Simulation summary

According to DD-r2SCAN, Be_{C} in C (space group Fd-3m, No. 227) (minimum-energy configuration at every charge state) (remark: the spin is unsure) has an acceptor ionization energy (-/0) of 1.17 eV, a pressure derivative of the (0/-1) level position above the valence-band maximum of -1 meV/GPa and a d(EC − ET)/dp, 0/-1 level of 6 meV/GPa.
At the HSE06 level, interstitial Au in monoclinic HfO2 (space group P21/c) (net spin 0 μB at charge +1 and 1 μB at charge 0) (remark: one charge is never the lowest (negative U); the host also self-traps holes; such barriers missed their lab check, and real ones can be far lower) shows a hole capture barrier Eb (classical, CCD, initial charge state q = 0) of 2.31 eV and a non-radiative hole-capture barrier by Marcus theory, starting from charge state 0 of 1.82 eV.
According to optB88-vdW//rev-vdW-DF2, the reaction Ru(EtCp)2* + O* → Ru(cyclo[C(CHCH3)CHCHCHCH])(EtCp)* + OH* on Ru(10-11) (remark: the same calculation in rev-vdW-DF2 missed its lab check; a lower path, on which other bonds change too, may exist; the barrier may be too low, as DFT didn't follow the whole path) has an Ea relative to separately adsorbed reactants of 1.57 eV.
At the r2SCAN level, the recoil ejection of H from the surface of amorphous SiO₂ with 1.4 free OH groups per nm² (outermost H coordinated to 1 O of the surface, kicked straight out along the normal, lateral cell area 1.45 nm², 0 K) (remark: a learned potential made the glass; on a coarse k-mesh that may miss the band edges) shows a calculated initial band gap of the slab (before the kick) of 5.82 eV.
At the r2SCAN+rVV10 level, the reaction Mo(NtBu)2(NMe2)2 → Mo(NtBu)(NMe2)2* + NtBu* (Mo(NtBu)2(NMe2)2 = bis(tert-butylimido)bis(dimethylamido)molybdenum) at a full inhibitor layer of aniline (bound by aniline → C6H6N* + ½ H2; 2.0 per nm²) on clean W(110) surface (1.48 nm² supercell) (remark: an unconfirmed saddle) shows a Bader partial charge on the reacting W atom in the transition-state structure of 0.62 e, a Bader partial charge on the reacting Mo atom in the transition-state structure of 1.77 e and a Bader partial charge on the reacting N atom in the transition-state structure of -1.24 e.
At the HSE06 on r2SCAN+rVV10 geometries level, rs-GaN with 16.7 cation% Zn and 16.7 cation% Ti (0 GPa, Ga₃₂Zn₈Ti₈N₄₈ quasirandom supercell, single configuration) (remark: the same calculation in r2SCAN+rVV10 missed its lab check) shows an energy referenced to the wurtzite polymorph of 636.9 meV per formula unit.
At the DD-PBE0 level, O_i in a-In-Ga-Zn-O (In:Ga:Zn = 2:1:2) (at a site where it rests at charge 0 as a peroxide ion, with O bonded to Zn at 1.99 Å, Zn at 2.05 Å, and O bonded to Ga at 2.10 Å, In at 2.24 Å, Zn at 2.25 Å, Fermi level at the conduction band minimum, against ½O2) (remark: a learned potential made the glass; not checked against measurements, and a related check on crystals missed; one site in one model) shows an energy of formation for charge state 0 of 0.84 eV and an energy of formation for charge state -2 of -1.26 eV.
According to a mean-field microkinetic model on optB88-vdW//rev-vdW-DF2 (worse than guessing on published processes), thermal ALD of Rh on Rh(211) from Rh(CH2CHCH2)(CO)2, then O3 (doses: 10 Pa for 2 s then 100 Pa for 10 s, with 5 s purges) (remark: this model missed its lab check; every site acts as a step edge in the model; the precursor already loosens a ligand as it lands; the model has no sink for the precursor's carbon, so any that stays limits growth; saturation is unsure, as dense layers rebuild the surface; the window has gaps) has a lower limit of the ALD temperature window (scanned from 50 to 400 °C) of 200 °C.